Q: What does DFT (r2SCAN) give for ZrTi3Si2 in Fmm2?
A: The crystal density is 4.90 g/cc, the decomposition energy (negative if stable) is 74 meV atom⁻¹, the cohesive energy is 5.55 eV atom⁻¹ and the total DOS at the Fermi energy is 0.44 per eV per atom.

Task: estimate the DFT (r2SCAN) result for the (2 1 1) facet of HfNiAl in Imma, No. 74 (ISPIN = 1).
Answer: surface formation energy 2.02 J/m2

Q: What does DFT (r2SCAN) give for Hf<sub>2</sub>NiAl<sub>3</sub> in R-3m, No. 166?
A: The ΔH<sub>f</sub> is -0.59 eV atom⁻¹.

Q: What does DFT (r2SCAN) give for SrTh<sub>3</sub>N<sub>4</sub> in R-3m, No. 166?
A: The crystal density is 9.82 g/cc, the decomposition energy (negative if stable) is 9 meV atom⁻¹, the cohesive energy is 6.47 eV atom⁻¹ and the total DOS at the Fermi energy is 0.27 per eV per atom.

Task: estimate the r2SCAN+U result for Y<sub>2</sub>AlCrO<sub>6</sub> in P2<sub>1</sub>/c, No. 14 (remark: the magnetic order is undecided).
Answer: net magnetic moment μ 0.00 Bohr magnetons per atom

In experiments on Ta (Im-3m), the mean surface energy is 2.5 J/m² (at the melting point).
Task: estimate the DFT (r2SCAN) result for the (211) surface of beta-Ta in P42/mnm.
Answer: surface formation energy 2.89 J/m2

Task: estimate the DFT (r2SCAN) result for interstitial H in CrTi3N4 in Pm-3m.
Answer: E<sub>bind</sub> (single H interstitial) -2.39 eV, volume occupied by a single inserted H atom 4.3 Å^3 and total magnetic moment of the cell with one extra H atom relative to the pristine cell 0.95 Bohr magnetons

Q: What does r2SCAN0 give for Sr<sub>7</sub>Pt<sub>8</sub>GaOF<sub>47</sub> in P1, No. 1?
A: The net magnetic moment μ is 0.00 Bohr magnetons per atom.